Relaxed structures from a DFT study of a Si dangling bond (backed by two Si and one O) near the interface of HfO2 on Si(001)

They can include metastable forms and reference structures, such as a clean host or a free molecule. Learned potentials proposed many of the starting structures, and made any amorphous part.

A reaction's end (H5Hf39O90Si104, charge -1), relaxed in r2SCAN:
238
Lattice="10.8885 0 0 0 10.8885 0 -0.3885 -0.5417 31.6355" pbc="T T T"
O 1.331 9.321 0.154
O 1.206 4.127 0.259
Si 7.643 8.357 0.372
Si 0.169 10.458 0.404
Si 5.363 10.689 0.422
Si 2.418 3.049 0.531
Si 7.453 3.154 0.727
Si 5.835 4.949 0.723
Si -0.006 5.164 0.651
Si 2.398 8.194 0.681
Si 1.25 1.288 1.675
Si 9.332 9.448 1.687
Si 6.547 1.307 1.832
Si 9.318 3.994 1.916
Si 3.984 4.075 1.924
Si 6.708 6.768 1.891
Si 3.938 9.472 1.872
Si 1.154 6.718 1.967
Si 8.021 -0.05 3.106
Si 10.738 2.574 3.143
Si 2.563 -0.014 3.172
Si 5.293 8.096 3.224
Si 10.637 8.121 3.195
Si 5.229 2.623 3.276
Si 2.597 5.411 3.271
Si 8.067 5.44 3.287
Si 9.367 1.269 4.537
Si 1.203 3.985 4.531
Si 1.169 9.49 4.515
Si 6.676 9.484 4.527
Si 3.889 1.281 4.626
Si 6.645 4.025 4.561
Si 3.925 6.772 4.62
Si 9.397 6.771 4.652
Si 5.303 -0.075 5.922
Si 10.711 -0.073 5.918
Si 2.538 2.66 5.949
Si 8.018 2.653 5.902
Si 5.287 5.375 5.935
Si 10.771 5.367 5.931
Si 2.53 8.135 5.917
Si 8 8.134 5.94
Si 1.174 1.294 7.284
Si 6.656 1.297 7.291
Si 3.923 4.019 7.302
Si 9.379 4.014 7.268
Si 1.219 6.742 7.31
Si 6.646 6.752 7.275
Si 3.919 9.465 7.275
Si 9.366 9.467 7.313
Si 2.557 -0.057 8.619
Si 10.726 2.663 8.643
Si 8.025 5.396 8.61
Si 5.266 8.081 8.626
Si 8.004 -0.065 8.672
Si 5.289 2.651 8.657
Si 2.585 5.385 8.673
Si 10.725 8.097 8.665
Si 3.896 1.284 10.004
Si 9.377 1.312 10.014
Si 1.218 4.003 10.01
Si 6.671 4.049 9.973
Si 3.947 6.742 10.041
Si 9.367 6.721 10.02
Si 6.62 9.422 9.993
Si 1.224 9.47 9.999
Si 5.239 -0.106 11.331
Si -0.122 -0.041 11.349
Si 8.031 2.715 11.326
Si 2.555 2.639 11.386
Si -0.119 5.375 11.365
Si 5.317 5.367 11.377
Si 2.575 8.116 11.369
Si 7.96 8.051 11.351
Si 6.575 1.368 12.555
Si 9.351 9.46 12.594
Si 3.929 4.009 12.718
Si 9.412 4.028 12.739
Si 1.256 6.736 12.726
Si 1.212 1.298 12.802
Si 6.633 6.707 12.808
Si 3.895 9.454 12.789
Si 7.982 0.028 13.784
Si 10.69 8.115 13.944
Si 5.256 2.584 14.022
Si 8.077 5.349 14.113
Si 2.641 5.392 14.083
Si 5.234 8.063 14.147
Si 2.559 -0.051 14.193
Si -0.113 2.704 14.163
Si 6.888 3.67 15.241
Si 6.688 9.585 15.158
Si 9.249 1.282 15.275
Si 9.462 6.752 15.414
Si 1.114 9.399 15.41
Si 1.321 4.084 15.52
Si 3.978 1.299 15.571
Si 3.85 6.76 15.626
H 6.126 4.873 16.341
Si 8.11 8.334 16.442
Si 10.345 10.581 16.519
Si 1.951 7.624 16.647
Si 5.562 -0.019 16.744
Si 0.337 5.862 16.703
Si 7.736 2.207 16.78
Si 2.944 2.984 16.881
Si 4.983 5.405 17.23
O 9.195 9.476 17.203
O 6.653 1.078 17.362
O 6.995 7.662 17.389
O 4.064 4.047 17.578
H 8.373 2.879 17.941
O 10.61 0.438 17.986
H 2.183 8.085 18.037
O 5.002 9.9 17.977
O -0.037 5.423 18.222
O 2.387 2.356 18.297
O 5.603 5.885 18.661
Hf 5.973 8.065 19.071
Hf 9.242 10.262 19.275
Hf 0.989 1.434 19.431
O 7.725 9.031 19.436
O 1.67 10.336 19.539
O 3.887 7.946 19.614
Hf 3.665 10.039 19.695
O 10.568 2.872 19.783
O 8.09 0.924 19.885
O 4.336 1.098 19.95
O 8.556 6.193 19.862
O 5.969 3.07 20.043
Hf 10.097 4.896 19.962
Hf 3.941 3.198 20.196
O 10.126 8.782 20.288
O 2.49 4.598 20.481
Hf 6.82 5.01 20.485
O 5.482 9.766 20.631
O 8.493 3.811 20.657
O 10.488 0.414 20.77
Hf 6.252 0.921 20.776
O 6.52 7.202 20.808
O 2.078 2.004 21.057
O 4.813 5.101 21.106
Hf 3.33 6.654 21.145
Hf 8.399 7.903 21.186
Hf 9.208 2.043 21.37
O 0.344 5.308 21.537
Hf 0.853 9.618 21.469
O 1.511 7.68 21.588
O 2.94 10.11 21.633
O 7.611 9.935 21.909
O 7.309 1.973 22.185
O 4.038 2.911 22.241
Hf 1.659 3.836 22.271
O 9.135 6.376 22.424
O 4.397 7.705 22.355
O 6.904 4.962 22.52
O -0.227 2.855 22.558
O 5.246 0.503 22.654
Hf 3.203 0.903 22.736
O 10.161 8.762 22.833
Hf 5.703 9.131 22.753
O 3.018 5.463 22.943
Hf 0.157 6.793 22.998
Hf 5.004 4.558 23.235
O 1.057 -0.226 23.271
O 7.426 8.001 23.279
O 9.217 0.805 23.406
O 2.036 2.287 23.677
Hf 8.618 9.791 23.731
Hf 7.839 6.043 24.029
Hf 0.207 1.511 24.087
Hf 6.784 1.517 24.094
O 0.853 5.072 24.065
O 5.976 3.27 24.413
O 1.63 7.761 24.351
O 6.67 10.389 24.448
O 3.303 -0.219 24.491
O 5.728 6.024 24.522
O 9.932 6.689 24.846
O 4.971 8.618 24.762
Hf 2.609 6.024 24.955
O 3.663 4.274 25.099
O 8.547 4.447 25.224
Hf 1.661 9.611 25.265
O 0.253 2.89 25.544
O 5.13 1.363 25.607
O 8.861 9.642 25.718
O 0.726 0.431 25.799
O 7.994 1.539 25.774
Hf 10.518 4.832 25.774
O 7.653 7.064 25.864
Hf 4.787 10.302 25.897
Hf 5.675 7.284 26.107
Hf 4.389 3.024 26.411
O 3.661 6.859 26.495
O 1.412 5.688 26.558
Hf 9.413 7.796 26.582
O 0.349 8.741 26.732
O 3.056 9.518 26.787
Hf 7.805 3.308 26.856
O 5.949 4.21 26.903
O 6.23 9.221 27.062
Hf 8.011 -0.115 27.323
O 2.514 2.717 27.346
Hf 0.484 1.85 27.363
O 9.782 3.405 27.364
O 9.898 6.018 27.521
O 9.823 0.522 27.873
O 4.503 0.34 27.951
O 7.102 1.719 28.033
Hf 2.35 6.691 28.133
O 6.119 6.75 28.119
O 8.902 8.923 28.226
O 1.441 0.244 28.553
O 3.687 5.303 28.683
Hf -0.063 9.745 28.692
O 4.741 2.967 28.765
O 7.835 4.342 28.751
Hf 3.129 9.952 28.814
Hf 5.868 4.907 28.89
Hf 10.102 4.647 29.028
O 1.643 8.484 29.001
O 0.54 2.995 29.097
O 6.938 -0.429 29.203
Hf 2.516 3.635 29.163
O 1.212 5.387 29.19
O 4.368 8.44 29.23
Hf 6.357 8.493 29.19
Hf 5.641 1.183 29.293
O 7.489 7.341 30.475
O 10.223 10.241 30.524
O 4.428 -0.045 30.644
O 2.792 2.417 30.729
O 5.363 4.853 30.803
H 7.264 2.279 30.877
O 9.782 5.114 30.924
H 2.658 6.979 31.155
O 6.088 8.995 31.558

A reaction's end (H5Hf39O90Si104, charge -1), relaxed in r2SCAN:
238
Lattice="10.8885 0 0 0 10.8885 0 -0.3885 -0.5417 31.6355" pbc="T T T"
O 1.367 9.346 0.16
O 1.213 4.142 0.287
Si 7.671 8.385 0.384
Si 0.185 10.463 0.394
Si 2.423 3.06 0.536
Si 5.422 10.741 0.457
Si 7.48 3.173 0.742
Si 5.853 4.962 0.726
Si -0.002 5.183 0.65
Si 2.433 8.216 0.678
Si 1.258 1.3 1.672
Si 9.364 9.461 1.7
Si 6.59 1.339 1.879
Si 9.332 4.018 1.933
Si 4.004 4.082 1.924
Si 6.727 6.787 1.89
Si 3.97 9.501 1.868
Si 1.176 6.74 1.957
Si 8.059 -0.035 3.123
Si 10.755 2.588 3.144
Si 2.581 0.002 3.167
Si 5.311 8.114 3.221
Si 10.665 8.136 3.201
Si 5.249 2.65 3.295
Si 2.616 5.427 3.261
Si 8.077 5.463 3.296
Si 9.395 1.286 4.548
Si 1.223 4 4.524
Si 1.191 9.509 4.518
Si 6.698 9.498 4.525
Si 3.903 1.298 4.625
Si 6.658 4.055 4.58
Si 3.943 6.789 4.614
Si 9.415 6.789 4.653
Si 5.32 -0.062 5.914
Si 10.735 -0.056 5.927
Si 2.554 2.678 5.949
Si 8.035 2.669 5.903
Si 10.788 5.379 5.923
Si 2.55 8.149 5.914
Si 8.017 8.15 5.943
Si 5.296 5.404 5.952
Si 1.195 1.313 7.289
Si 6.67 1.308 7.283
Si 3.93 4.036 7.309
Si 9.4 4.028 7.262
Si 1.234 6.753 7.3
Si 6.663 6.777 7.288
Si 3.941 9.479 7.268
Si 9.382 9.485 7.313
Si 2.58 -0.047 8.612
Si 5.304 2.663 8.65
Si 10.741 2.68 8.646
Si 8.041 5.4 8.603
Si 5.282 8.115 8.642
Si 8.017 -0.048 8.672
Si 2.584 5.398 8.683
Si 10.739 8.104 8.655
Si 3.916 1.296 9.998
Si 9.388 1.33 10.01
Si 1.209 4.022 10.034
Si 6.687 4.055 9.968
Si 9.381 6.724 10.008
Si 3.962 6.754 10.035
Si 1.24 9.478 9.978
Si 6.628 9.467 10.019
Si -0.106 -0.035 11.327
Si 8.04 2.723 11.344
Si 7.97 8.049 11.345
Si 5.25 -0.058 11.375
Si 2.577 2.649 11.386
Si 5.333 5.369 11.368
Si 10.741 5.384 11.4
Si 2.585 8.128 11.359
Si 6.603 1.401 12.628
Si 9.379 9.454 12.562
Si 3.975 4 12.72
Si 1.26 6.748 12.716
Si 1.223 1.296 12.778
Si 9.385 4.035 12.792
Si 6.653 6.691 12.8
Si 3.906 9.46 12.782
Si 7.999 -0.015 13.782
Si 10.709 8.128 13.953
Si -0.105 2.689 14.148
Si 5.314 2.68 14.149
Si 2.666 5.38 14.068
Si 5.243 8.047 14.124
Si 2.567 -0.053 14.185
Si 8.017 5.337 14.217
Si 9.261 1.259 15.248
Si 6.695 9.55 15.15
Si 9.483 6.752 15.407
Si 1.144 9.399 15.426
Si 1.331 4.063 15.486
Si 3.982 1.287 15.556
Si 3.943 6.683 15.605
Si 6.645 3.989 15.656
Si 8.135 8.324 16.454
Si 2.016 7.59 16.628
Si 10.347 10.58 16.554
Si 5.554 -0.05 16.738
Si 0.367 5.845 16.681
Si 7.737 2.21 16.771
Si 2.914 2.938 16.881
Si 5.148 5.189 17.103
O 9.197 9.473 17.197
O 6.668 1.041 17.301
O 7.019 7.652 17.377
O 4.036 3.994 17.549
H 8.526 2.622 17.935
O 10.589 0.434 18
H 2.205 8.005 18.035
O 4.98 9.887 17.956
O 0.036 5.405 18.188
O 2.315 2.297 18.252
O 5.655 5.812 18.519
H 8.099 4.448 18.779
Hf 5.96 8.013 19.06
Hf 9.217 10.278 19.304
O 7.681 9.066 19.437
Hf 0.966 1.416 19.474
O 1.656 10.31 19.531
O 3.88 7.908 19.576
Hf 3.655 10.019 19.706
O 10.476 2.8 19.761
O 8.087 0.94 19.92
Hf 9.988 4.834 19.858
O 4.341 1.065 19.954
O 6.009 3.009 20.049
O 8.698 6.334 19.957
Hf 3.984 3.186 20.232
O 10.1 8.799 20.288
Hf 6.906 4.942 20.353
O 2.49 4.568 20.477
O 5.447 9.708 20.644
O 6.526 7.12 20.724
O 10.49 0.391 20.798
Hf 6.259 0.855 20.814
O 8.567 3.884 21.02
O 4.831 5.061 21.014
O 2.081 2 21.061
Hf 3.328 6.604 21.106
Hf 8.389 7.894 21.189
Hf 9.181 2.048 21.436
O 0.274 5.256 21.489
Hf 0.83 9.589 21.473
O 1.492 7.645 21.562
O 2.917 10.09 21.636
O 7.529 10.008 21.938
O 7.263 1.942 22.224
O 4.085 2.873 22.245
Hf 1.613 3.838 22.244
O 4.402 7.657 22.322
O 6.857 4.995 22.515
O 9.1 6.397 22.483
O -0.198 2.809 22.573
O 5.212 0.462 22.683
Hf 3.187 0.891 22.737
O 10.12 8.759 22.816
Hf 5.645 9.118 22.777
O 3.02 5.442 22.912
Hf 0.126 6.752 22.958
Hf 5.014 4.555 23.196
O 1.045 -0.264 23.291
O 7.37 8.013 23.255
O 9.224 0.796 23.416
O 2.044 2.275 23.678
Hf 8.583 9.796 23.719
O 0.841 5.059 24.035
Hf 7.79 6.032 24.012
Hf 0.22 1.489 24.095
Hf 6.721 1.518 24.113
O 1.611 7.748 24.327
O 3.286 -0.249 24.492
O 5.957 3.289 24.456
O 5.668 6.019 24.531
O 6.635 10.39 24.516
O 4.931 8.598 24.767
Hf 2.599 6.015 24.919
O 9.938 6.679 24.857
O 3.616 4.26 25.088
O 8.523 4.448 25.213
Hf 1.644 9.59 25.242
O 0.239 2.877 25.546
O 5.067 1.366 25.589
O 8.859 9.637 25.704
O 0.732 0.415 25.818
O 7.97 1.547 25.764
Hf 10.494 4.822 25.753
O 7.62 7.062 25.857
Hf 4.783 10.297 25.89
Hf 5.641 7.266 26.112
Hf 4.359 3.039 26.392
O 1.385 5.662 26.524
O 3.624 6.839 26.494
Hf 9.39 7.781 26.556
O 0.336 8.72 26.74
Hf 7.768 3.321 26.832
O 3.048 9.482 26.782
O 5.911 4.234 26.908
O 6.212 9.216 27.066
Hf 7.99 -0.106 27.294
O 2.487 2.715 27.349
Hf 0.462 1.843 27.36
O 9.745 3.392 27.355
O 9.877 6.006 27.514
O 4.477 0.341 27.942
O 9.803 0.507 27.866
O 7.079 1.733 28.01
Hf 2.276 6.659 28.093
O 6.075 6.762 28.137
O 8.874 8.91 28.214
O 1.419 0.228 28.562
O 7.804 4.354 28.748
O 3.64 5.313 28.697
Hf -0.088 9.727 28.669
O 4.713 2.979 28.775
Hf 3.103 9.926 28.762
Hf 5.831 4.912 28.887
Hf 10.053 4.63 29.014
O 1.637 8.455 28.991
O 0.504 2.981 29.101
O 6.944 -0.406 29.185
Hf 2.484 3.63 29.157
O 1.165 5.367 29.18
Hf 6.391 8.515 29.178
Hf 5.616 1.189 29.271
O 4.422 8.545 29.328
O 7.51 7.369 30.492
O 10.214 10.215 30.521
O 4.513 0.065 30.723
O 2.773 2.423 30.732
O 5.358 4.864 30.814
H 7.31 2.283 30.906
O 9.769 5.105 30.928
H 2.69 6.991 31.158
O 6.149 9.049 31.616

A reaction's end (H5Hf39O90Si104, charge -1), relaxed in r2SCAN:
238
Lattice="10.8885 0 0 0 10.8885 0 -0.3885 -0.5417 31.6355" pbc="T T T"
O 1.337 9.334 0.152
O 1.198 4.135 0.265
Si 7.644 8.371 0.373
Si 0.168 10.466 0.396
Si 5.369 10.705 0.424
Si 2.413 3.06 0.532
Si 10.876 5.176 0.647
Si 7.453 3.165 0.73
Si 5.835 4.96 0.718
Si 2.4 8.205 0.68
Si 1.245 1.299 1.671
Si 9.334 9.461 1.686
Si 6.547 1.322 1.84
Si 9.313 4.01 1.92
Si 3.982 4.088 1.921
Si 6.704 6.781 1.888
Si 3.938 9.486 1.871
Si 1.15 6.731 1.963
Si 8.023 -0.037 3.107
Si 10.736 2.587 3.142
Si 2.56 -0.001 3.17
Si 5.291 8.109 3.223
Si 10.636 8.136 3.195
Si 5.225 2.641 3.277
Si 2.595 5.426 3.268
Si 8.059 5.455 3.289
Si 9.366 1.285 4.539
Si 1.201 3.999 4.529
Si 1.166 9.506 4.515
Si 6.676 9.498 4.525
Si 3.884 1.298 4.625
Si 6.636 4.045 4.567
Si 3.922 6.787 4.62
Si 9.392 6.787 4.65
Si 5.301 -0.06 5.918
Si 10.71 -0.055 5.923
Si 8.012 2.669 5.902
Si 5.279 5.396 5.95
Si 10.766 5.382 5.926
Si 7.997 8.149 5.944
Si 2.528 8.151 5.917
Si 2.536 2.677 5.953
Si 1.172 1.313 7.29
Si 6.651 1.312 7.289
Si 3.913 4.036 7.316
Si 9.375 4.031 7.263
Si 1.213 6.756 7.305
Si 6.643 6.773 7.287
Si 3.92 9.481 7.273
Si 9.362 9.485 7.316
Si 2.562 -0.04 8.621
Si 10.718 2.686 8.646
Si 8.02 5.403 8.613
Si 5.265 8.112 8.641
Si 8.001 -0.046 8.677
Si 5.287 2.666 8.663
Si 2.564 5.402 8.687
Si 10.722 8.11 8.664
Si 3.896 1.3 10.014
Si 9.37 1.338 10.017
Si 1.189 4.024 10.035
Si 6.671 4.06 9.986
Si 9.364 6.73 10.02
Si 3.946 6.755 10.042
Si 1.225 9.485 9.991
Si 6.609 9.467 10.018
Si -0.118 -0.018 11.338
Si 5.249 -0.051 11.382
Si 2.561 2.669 11.399
Si 8.017 2.717 11.363
Si 5.299 5.362 11.386
Si 10.728 5.387 11.408
Si 2.578 8.136 11.37
Si 7.954 8.06 11.356
Si 9.359 9.481 12.573
Si 6.545 1.437 12.656
Si 1.254 6.752 12.724
Si 1.214 1.312 12.797
Si 3.982 3.966 12.757
Si 9.372 4.036 12.802
Si 6.63 6.694 12.8
Si 3.897 9.477 12.794
Si 7.975 0.026 13.781
Si -0.172 8.162 13.948
Si 2.666 5.377 14.076
Si 5.235 8.058 14.133
Si 2.582 -0.017 14.208
Si -0.113 2.704 14.181
Si 5.417 2.799 14.227
Si 8.025 5.374 14.202
Si 6.693 9.57 15.148
Si 9.239 1.277 15.277
Si 9.505 6.783 15.379
Si 1.16 9.416 15.419
Si 4.028 1.339 15.527
Si 1.335 4.08 15.529
Si 3.952 6.676 15.618
Si 7.064 4.293 16.097
Si 8.131 8.328 16.432
Si 10.35 10.583 16.54
Si 2.026 7.605 16.632
Si 5.55 -0.032 16.736
Si 0.361 5.878 16.698
Si 7.755 2.201 16.866
Si 2.967 2.961 16.892
H 8.062 4.971 17.076
Si 5.186 5.228 17.164
O 9.196 9.48 17.205
O 6.654 1.043 17.356
O 6.999 7.663 17.356
O 4.08 4.015 17.605
O 10.607 0.431 18.002
H 2.211 8.041 18.035
O 4.991 9.879 17.964
H 8.562 2.512 18.067
O 0.01 5.467 18.227
O 2.389 2.343 18.306
O 5.655 5.847 18.623
Hf 5.97 8.027 19.041
Hf 9.231 10.248 19.287
Hf 0.992 1.418 19.438
O 7.717 9.01 19.423
O 1.67 10.316 19.538
O 3.892 7.926 19.604
Hf 3.671 10.022 19.692
O 10.58 2.866 19.782
O 8.082 0.9 19.907
O 4.328 1.086 19.938
Hf 10.103 4.889 19.934
O 8.57 6.193 19.868
O 5.967 3.051 20.024
Hf 3.934 3.192 20.165
O 10.118 8.772 20.294
Hf 6.819 4.997 20.447
O 2.479 4.584 20.476
O 8.493 3.801 20.63
O 5.479 9.758 20.629
O 10.488 0.406 20.775
Hf 6.24 0.921 20.775
O 6.512 7.182 20.786
O 2.077 1.991 21.06
O 4.809 5.086 21.075
Hf 3.33 6.638 21.131
Hf 8.388 7.883 21.178
Hf 9.203 2.042 21.363
O 0.329 5.295 21.527
Hf 0.853 9.605 21.468
O 1.509 7.667 21.581
O 2.94 10.1 21.633
O 7.608 9.919 21.906
O 7.306 1.976 22.181
O 4.044 2.899 22.222
Hf 1.652 3.826 22.261
O 4.397 7.689 22.343
O 9.129 6.369 22.429
O 6.897 4.958 22.498
O -0.233 2.845 22.558
O 5.247 0.498 22.651
Hf 3.204 0.9 22.727
Hf 5.696 9.121 22.743
O 10.164 8.753 22.838
O 3.02 5.448 22.931
Hf 0.152 6.783 22.99
Hf 5.005 4.542 23.212
O 1.054 -0.239 23.271
O 7.414 7.986 23.271
O 9.21 0.795 23.406
O 2.034 2.279 23.671
Hf 8.614 9.779 23.721
Hf 7.828 6.029 24.017
Hf 0.204 1.5 24.081
Hf 6.786 1.51 24.086
O 0.853 5.062 24.055
O 1.631 7.75 24.345
O 5.98 3.264 24.404
O 6.665 10.38 24.446
O 3.301 -0.225 24.487
O 5.718 6.011 24.513
O 9.933 6.678 24.844
O 4.965 8.608 24.754
Hf 2.611 6.012 24.94
O 3.658 4.258 25.088
O 8.544 4.437 25.215
Hf 1.659 9.603 25.253
O 0.249 2.879 25.538
O 5.129 1.358 25.598
O 8.857 9.632 25.712
O 0.726 0.422 25.796
O 7.993 1.532 25.77
Hf 10.514 4.824 25.764
O 7.647 7.051 25.856
Hf 4.789 10.295 25.885
Hf 5.67 7.272 26.095
Hf 4.384 3.016 26.401
O 1.41 5.673 26.545
O 3.657 6.846 26.488
Hf 9.408 7.787 26.571
O 0.346 8.732 26.728
Hf 7.799 3.303 26.847
O 3.057 9.506 26.779
O 5.942 4.205 26.897
O 6.229 9.214 27.054
Hf 8.009 -0.118 27.313
O 2.51 2.709 27.341
Hf 0.48 1.843 27.356
O 9.776 3.397 27.358
O 9.896 6.009 27.515
O 4.499 0.338 27.941
O 9.821 0.512 27.866
O 7.101 1.717 28.027
Hf 2.335 6.679 28.115
O 6.111 6.746 28.114
O 8.898 8.913 28.22
O 1.438 0.235 28.549
O 7.829 4.341 28.744
O 3.678 5.301 28.68
Hf -0.066 9.735 28.682
O 4.735 2.965 28.765
Hf 3.126 9.943 28.795
Hf 5.859 4.902 28.881
Hf 10.093 4.639 29.02
O 1.645 8.473 28.993
O 0.534 2.988 29.092
O 6.939 -0.43 29.194
Hf 2.51 3.63 29.155
O 1.203 5.379 29.184
O 4.383 8.459 29.246
Hf 6.366 8.492 29.177
Hf 5.637 1.179 29.282
O 7.491 7.351 30.48
O 10.219 10.238 30.516
O 4.439 -0.024 30.653
O 2.784 2.425 30.731
O 5.364 4.859 30.799
H 7.271 2.285 30.884
O 9.776 5.116 30.918
H 2.662 6.983 31.159
O 6.095 9.013 31.571

A reaction's end (H5Hf39O90Si104, charge -1), relaxed in r2SCAN:
238
Lattice="10.8885 0 0 0 10.8885 0 -0.3885 -0.5417 31.6355" pbc="T T T"
O 1.346 9.357 0.153
O 1.198 4.154 0.272
Si 7.649 8.391 0.382
Si 0.169 10.481 0.391
Si 5.378 10.725 0.432
Si 2.41 3.077 0.542
Si 10.872 5.194 0.644
Si 7.457 3.184 0.735
Si 5.839 4.979 0.716
Si 2.406 8.227 0.685
Si 1.239 1.318 1.674
Si 9.338 9.484 1.693
Si 6.549 1.347 1.851
Si 9.312 4.035 1.927
Si 3.983 4.112 1.922
Si 6.703 6.802 1.891
Si 3.941 9.512 1.877
Si 1.147 6.755 1.961
Si 8.027 -0.011 3.114
Si 10.735 2.611 3.146
Si 2.559 0.024 3.174
Si 5.292 8.134 3.228
Si 10.639 8.16 3.201
Si 5.226 2.67 3.285
Si 2.595 5.451 3.268
Si 8.058 5.482 3.295
Si 9.365 1.313 4.546
Si 1.201 4.026 4.532
Si 1.166 9.533 4.522
Si 6.675 9.525 4.531
Si 3.881 1.326 4.628
Si 6.635 4.076 4.577
Si 3.919 6.815 4.623
Si 9.391 6.815 4.656
Si 5.299 -0.03 5.923
Si 10.709 -0.027 5.931
Si 8.013 2.701 5.908
Si 10.767 5.411 5.932
Si 2.528 8.18 5.923
Si 2.534 2.706 5.958
Si 5.276 5.428 5.958
Si 7.997 8.179 5.951
Si 1.17 1.343 7.298
Si 6.648 1.346 7.292
Si 3.909 4.067 7.321
Si 9.375 4.064 7.272
Si 1.211 6.788 7.312
Si 6.641 6.808 7.297
Si 3.917 9.514 7.28
Si 9.359 9.516 7.324
Si 2.559 -0.009 8.63
Si 8.022 5.441 8.624
Si 7.997 -0.007 8.681
Si 5.286 2.701 8.668
Si 10.716 2.715 8.655
Si 2.563 5.434 8.695
Si 5.263 8.149 8.651
Si 10.719 8.142 8.672
Si 3.893 1.34 10.02
Si 9.366 1.369 10.028
Si 1.181 4.061 10.043
Si 6.668 4.096 9.991
Si 3.945 6.788 10.048
Si 9.36 6.771 10.037
Si 1.216 9.519 10
Si 6.607 9.511 10.025
Si -0.125 0.013 11.354
Si 5.238 -0.016 11.391
Si 2.547 2.698 11.405
Si 8.024 2.766 11.369
Si 5.315 5.412 11.396
Si 10.719 5.416 11.422
Si 7.951 8.115 11.367
Si 2.569 8.164 11.373
Si 9.35 9.524 12.605
Si 6.588 1.441 12.652
Si 3.948 4.04 12.745
Si 1.248 6.78 12.731
Si 1.19 1.358 12.81
Si 9.367 4.073 12.83
Si 6.644 6.748 12.816
Si 3.888 9.502 12.793
Si 8.018 0.097 13.855
Si 10.689 8.161 13.952
Si 2.655 5.426 14.105
Si 5.232 8.102 14.139
Si 2.544 -0.006 14.185
Si -0.15 2.717 14.221
Si 5.295 2.72 14.167
Si 7.975 5.368 14.24
Si 6.685 9.621 15.151
Si 9.148 1.422 15.409
Si 9.485 6.775 15.414
Si 1.109 9.454 15.41
Si 1.317 4.113 15.535
Si 3.967 1.307 15.572
Si 3.945 6.736 15.639
Si 6.665 3.956 15.661
Si 8.12 8.357 16.413
Si 10.303 -0.24 16.526
H 9.462 4.206 16.556
Si 2.017 7.677 16.64
Si 0.386 5.924 16.739
Si 5.534 -0.033 16.774
Si 2.927 2.974 16.9
Si 5.186 5.185 17.081
Si 7.695 2.326 17.163
H 9.217 3.814 17.176
O 9.176 9.503 17.189
O 6.994 7.65 17.314
O 6.563 1.059 17.44
O 4.053 4.019 17.591
O 10.619 0.408 18.018
H 2.205 8.133 18.035
O 4.962 9.825 17.953
O 2.378 2.34 18.316
O 0.103 5.537 18.288
O 5.761 5.751 18.523
Hf 5.973 7.98 19.005
Hf 9.229 10.223 19.28
Hf 0.991 1.383 19.442
O 7.71 8.977 19.398
O 1.671 10.28 19.548
O 3.905 7.856 19.579
Hf 3.671 9.968 19.692
O 10.589 2.841 19.775
O 8.586 6.145 19.83
O 8.089 0.877 19.895
O 4.307 1.036 19.932
Hf 10.131 4.858 19.937
O 5.958 2.983 20.041
Hf 3.921 3.15 20.161
O 10.109 8.741 20.291
Hf 6.83 4.94 20.398
O 2.469 4.543 20.481
O 5.479 9.713 20.617
O 8.51 3.778 20.653
O 6.518 7.115 20.729
O 10.489 0.374 20.775
Hf 6.238 0.892 20.751
O 4.81 5.045 21.021
O 2.077 1.951 21.067
Hf 3.331 6.594 21.118
Hf 8.377 7.837 21.148
Hf 9.205 2.012 21.357
O 0.333 5.259 21.54
Hf 0.853 9.57 21.465
O 1.511 7.631 21.571
O 2.946 10.051 21.639
O 7.608 9.882 21.888
O 7.309 1.934 22.166
O 4.033 2.875 22.22
Hf 1.659 3.789 22.271
O 4.417 7.643 22.319
O 9.132 6.345 22.41
O 6.892 4.944 22.467
O 5.246 0.471 22.634
O -0.226 2.808 22.557
Hf 3.203 0.866 22.717
Hf 5.689 9.097 22.73
O 10.174 8.725 22.842
O 3.034 5.416 22.924
Hf 0.155 6.754 22.985
Hf 5.018 4.512 23.189
O 7.402 7.949 23.242
O 1.058 -0.271 23.268
O 9.207 0.759 23.402
O 2.037 2.238 23.677
Hf 8.612 9.742 23.702
Hf 7.824 5.999 23.995
Hf 0.203 1.464 24.078
Hf 6.789 1.479 24.069
O 0.862 5.031 24.052
O 1.638 7.717 24.339
O 6.002 3.242 24.375
O 6.659 10.348 24.435
O 3.304 -0.26 24.478
O 5.715 5.977 24.503
O 4.96 8.575 24.744
O 9.934 6.648 24.832
Hf 2.62 5.976 24.932
O 3.66 4.219 25.084
O 8.543 4.411 25.2
Hf 1.662 9.572 25.242
O 0.244 2.848 25.533
O 5.125 1.338 25.578
O 8.857 9.605 25.697
O 0.732 0.392 25.795
O 7.991 1.505 25.759
Hf 10.512 4.794 25.754
O 7.646 7.026 25.836
Hf 4.797 10.27 25.868
Hf 5.67 7.243 26.082
Hf 4.371 2.981 26.404
O 1.409 5.64 26.534
O 3.657 6.814 26.484
Hf 9.406 7.763 26.556
O 0.348 8.7 26.722
Hf 7.791 3.281 26.828
O 3.063 9.475 26.77
O 5.93 4.176 26.887
O 6.232 9.192 27.041
Hf 8.008 -0.139 27.295
O 2.501 2.684 27.344
O 9.767 3.371 27.349
Hf 0.475 1.817 27.351
O 9.893 5.983 27.502
O 4.497 0.324 27.925
O 9.82 0.483 27.857
O 7.1 1.7 28.013
Hf 2.318 6.65 28.099
O 6.109 6.727 28.108
O 8.896 8.885 28.209
O 1.436 0.209 28.546
O 7.822 4.324 28.731
O 3.665 5.283 28.681
Hf -0.069 9.709 28.677
O 4.728 2.947 28.767
Hf 3.126 9.918 28.774
Hf 5.85 4.882 28.871
Hf 10.077 4.615 29.011
O 1.648 8.447 28.984
O 0.521 2.965 29.089
O 6.944 -0.445 29.178
Hf 2.496 3.613 29.155
O 1.19 5.356 29.175
Hf 6.381 8.477 29.166
Hf 5.635 1.16 29.268
O 4.404 8.469 29.264
O 7.5 7.366 30.492
O 10.214 10.23 30.508
O 4.456 -0.004 30.66
O 2.776 2.429 30.741
O 5.374 4.867 30.794
H 7.28 2.3 30.893
O 9.771 5.113 30.908
H 2.67 7.004 31.167
O 6.107 9.034 31.59
